Computed values

crystal & symmetry & case & method & remark & result \\
\hline
wurtzite ZnO & P63mc & interstitial Al & HSE06 hybrid DFT & this charge state isn't settled & nearest-neighbour Al–O distance, charge state +3 1.75 angstrom \\
amorphous indium gallium zinc oxide with an atomic ratio of In:Ga:Zn = 1:3:6 & - & O atom (bonded to 2 Ga and 1 Zn; 2.66 Å from the defect) at an O vacancy (charge 0; the missing O was bonded to 2 Ga and 1 Zn; nearest metals Ga at 1.3 Å, Ga at 1.3 Å, Zn at 3.0 Å, Zn at 3.0 Å and Zn at 3.5 Å) & r2SCAN meta-GGA & such values missed their lab check; a learned potential made the glass; includes a lasting rearrangement of the glass & C_Q (e²qQ/h) of ¹⁷O 5.46 MHz; quadrupolar asymmetry 0.83 \\
a-SiO$_{2}$ with CH$_{3}$ bonded to surface Si at 4.1 groups/nm² & - & C atom (in C11H20O2; bonded to 4 C; one of 2 alike) of reacted 2,2,6,6-tetramethyl-3,5-heptanedione (enol) (turned into C12H23O2 (with CH3 from the slab, on Si)), coverage 0.34 per nm² & r2SCAN on r2SCAN+rVV10 geometries & one small patch, and a learned potential made the glass; other products may be lower & net Bader charge of the carbon atom in the ground state 0.08 e; QTAIM charge of C in the presence of the core hole, including the hole's charge -1.01 e; increase in the adsorbate's Bader electron population with the core hole (an overestimate of the charge transfer) 0.11; full span of initial-state C 1s XPS shifts within the set of like atoms (highest − lowest) 0.23 eV \\
AsO$_{2}$(OH)²⁻ ion in water solution & - & trigonal pyramidal, singlet & ωB97M-V/SMD//B3LYP-D4 with no outer waters & - & As partial atomic charge (IAO) 1.13 e; IAO charge on the hydroxide ligand -0.61 e; average IAO charge per oxo ligand -1.26 e; charge of the most positive hydrogen atom in the intrinsic atomic orbital basis 0.370 e \\